Formula, System, Functional, Half the switched polarization along c [μC/cm²]
wurtzite AlN with O on 6.25% of the anion sites and compensating vacancies on 2.08% of the cation sites, "(0001) film at -1% biaxial strain, Al47N45O3 cell, uniform polarization reversal through the layered hexagonal structure", DFT-LDA, 136.8